4H-SiC (P6_3mc, #186), Te incorporated on the C sublattice (Te_{C}), 4H polytype, quasi-cubic (k) C site, neutral, 1e20 defects/cm³ / r2SCAN + T-matrix and Boltzmann transport (remark: this method missed its lab check) / in-plane (⊥ c) lattice thermal conductivity at room temperature 141 W/m-K / lattice contribution to the thermal conductivity in the c direction at room temperature 127 W/m-K
tetragonal rutile SnO2, Li incorporated on the Sn sublattice (Li_{Sn}), charge -3, no free-carrier scattering, 1e20 defects/cm³ / HSE06 (partly with r2SCAN force constants) + T-matrix and Boltzmann transport (remark: the same calculation in r2SCAN missed its lab check on dopants that give free carriers; the defect's scattering is probably a little low) / in-plane (⊥ c) lattice thermal conductivity at room temperature 27.3 W/m-K / lattice contribution to the thermal conductivity in the c direction at room temperature 37.3 W/m-K
β-Si3N4, As incorporated on the N sublattice (As_{N}), 6h N site, charge +2, As relaxed off the site, like an interstitial beside a vacancy, no free-carrier scattering, 1e20 defects/cm³, averaged over directions / PBEsol (partly with r2SCAN force constants) + T-matrix and Boltzmann transport (remark: the same calculation in r2SCAN missed its lab check on dopants that give free carriers; this method makes the pure crystal's conductivity far too high) / LTC at room temperature with the defect modelled solely by its mass difference ΔM 84.0 W/m-K
C (Fd-3m, #227), substitutional Pd (Pd_{C}), charge +2, no free-carrier scattering / HSE06 (partly with r2SCAN force constants) + T-matrix and Boltzmann transport (remark: the same calculation in r2SCAN missed its lab check on dopants that give free carriers; from a small supercell, whose images affect the defect strongly) / lattice thermal conductivity (LTC) with 1 × 10^17 defects/cm^3 at room temperature 2580 W/m-K / kL (300 K, defect conc. 1e18 cm⁻³) 2410 W/m-K / phononic thermal conductivity at room temperature with 1 × 10¹⁹ defects per cubic centimetre 1710 W/m-K / lattice thermal conductivity at room temperature for a defect concentration of 1 × 10²⁰ cm⁻³ 583 W/m-K
wurtzite GaN (P6_3mc, #186), Sc incorporated on the Ga sublattice (Sc_{Ga}), neutral, averaged over directions / HSE06 (partly with r2SCAN force constants) + T-matrix and Boltzmann transport (remark: the same calculation in r2SCAN missed its lab check; from a small supercell, whose images affect the defect strongly) / lattice thermal conductivity (LTC) with 1 × 10^17 defects/cm^3 at room temperature 238 W/m-K / kL (300 K, defect conc. 1e18 cm⁻³) 238 W/m-K / phononic thermal conductivity at room temperature with 1 × 10¹⁹ defects per cubic centimetre 229 W/m-K / lattice thermal conductivity at room temperature for a defect concentration of 1 × 10²⁰ cm⁻³ 177 W/m-K / lattice thermal conductivity κL (300 K, 1e21 defects/cm³) 75.1 W/m-K
w-AlN, As incorporated on the N sublattice (As_{N}), charge +2, 2 unpaired electrons, no free-carrier scattering, averaged over directions / r2SCAN + T-matrix and Boltzmann transport (remark: this method missed its lab check on dopants that give free carriers; the defect's scattering is probably a little low; leaves out scattering by the defect's spin or reorientation; rough, as it's largely extrapolated to long waves; rough, as its electronic state depends on the k-points) / lattice thermal conductivity κL (300 K, 1e21 defects/cm³) 22.2 W/m-K
zinc-blende BP (F-43m), As on B's site, charge +1, 1 unpaired electron, no free-carrier scattering, 1e20 defects/cm³ / r2SCAN + T-matrix and Boltzmann transport (remark: this method missed its lab check on dopants that give free carriers; leaves out scattering by the defect's spin or reorientation) / lattice thermal conductivity at room temperature with a boundary scattering length of 20 nm 26.1 W/m-K / lattice thermal conductivity at room temperature with a boundary scattering length of 100 nm 54.9 W/m-K / lattice thermal conductivity at room temperature with a boundary scattering length of 1000 nm 85.7 W/m-K
zinc-blende GeSi, vacancy on the Ge sublattice, ordered model, charge +2, no free-carrier scattering, 1e20 defects/cm³ / r2SCAN + T-matrix and Boltzmann transport (remark: this method missed its lab check on dopants that give free carriers; the real, disordered material conducts heat much less well; a lower structure may have been missed; this charge state may not be the stable one; rough, as an atom is too loosely held to be harmonic; sensitive to a small gap between the defect's levels) / lattice thermal conductivity at room temperature with a boundary scattering length of 20 nm 6.02 W/m-K / lattice thermal conductivity at room temperature with a boundary scattering length of 100 nm 9.59 W/m-K / lattice thermal conductivity at room temperature with a boundary scattering length of 1000 nm 13.6 W/m-K